Calculated properties

| Formula | Symmetry | Case | Theory | Remark | Result |
|---|---|---|---|---|---|
| amorphous HfO2 film surface with an areal OH density of 6.7/nm² | - | reaction Ru(tmm)(CO)3 → Ru(tmm)(CO)2* + CO (Ru(tmm)(CO)3 = tricarbonyl(trimethylenemethane)ruthenium) at a full inhibitor layer of acetic acid (bound by AcOH + OH* → C2H3O2* + H2O; 6.7 per nm²), less one molecule per cell,, 1.19 nm² slab cell, gas phase at 10 Pa | transition-state theory on optB88-vdW//r2SCAN+rVV10 | not checked against measurements; a surface atom is drawn up, over an unknown barrier; from a constrained structure, not a true saddle; one patch of a glass that a learned potential made; with estimated vibrations | log10 of the rate constant from the adsorbed state in s⁻¹ at 250 °C -31.1 |
| alpha-quartz SiO2 | P3221 | Ga on Si's site, charge 0, spin 1/2, about C1 symmetry, nucleus: O with 1 Si at 1.69 Å and 1 Ga at 2.00 Å, with the most spin | PBEsol on HSE06 geometries | HSE06, which gave the structure, may spread the hole too far | isotropic hyperfine interaction with the oxygen-17 nucleus -20.2 MHz; ¹⁷O anisotropic hfi parameter (A∥ − a)/2 -83.1 MHz; ¹⁷O C_Q -7.22 MHz; Voronoi spin population of the atom 0.562 electrons |
| 4H-SiC(0001), with one OH on each top Si atom | - | Hf atom (bonded to 4 Br, and to 3 O of the surface) of intact adsorbed HfBr4, coverage 1.02 per nm² | r2SCAN ΔSCF on r2SCAN+rVV10 geometries | its lab check passed, but had no case like this; an idealized termination; its calibration, in a metal, may not carry over; less sure for a transition metal in a compound | Hf 4f7/2 binding energy (referenced to the vacuum level of the adsorbate-free surface, calibrated to one measured line) 21.79 eV |
| an isolated pair of neutral Ne and Ta atoms | - | lowest electronic state found, positive if the Ta end is positive | scalar-relativistic r2SCAN | - | dipole moment at R = 2 Å -1.89 D; dipole moment at R = 2.2 Å -1.64 D; dipole moment at R = 2.4 Å -1.35 D; dipole moment at R = 2.6 Å -1.05 D; dipole moment at R = 2.8 Å -0.79 D; dipole moment at R = 3 Å -0.57 D |